According to r²SCAN+rVV10, the reaction Si-H* + aniline → Si-NHPh* + H2 on Si0.5Ge0.5(100)(2×1) at 1 ML H coverage (one H on each dimer atom) (1.22 nm² surface unit cell) (remark: not checked against measurements; one random arrangement of the alloy) has a reaction energy to the adsorbed products, relative to the separated reactants of -0.48 eV, an overall energy change of reaction from isolated reactants to isolated products of -0.42 eV and a reaction energy for desorption of the gaseous product of 0.06 eV.